| Formula | System | Theory | Ground-state partial charge on Ir from Bader analysis [e] | QTAIM charge of Ir in the presence of the core hole, including the hole's charge [e] |
|---|---|---|---|---|
| adsorbate-free Ir(111) | surface Ir atom (bonded to 9 Ir, and to O of the adsorbate; 0.1 Å above the adsorbate-free surface's top heavy atom; one of 2 alike) beside intact adsorbed O2, surface coverage 0.98 nm⁻² | r2SCAN on r2SCAN+rVV10 geometries | 0.24 | 0.07 |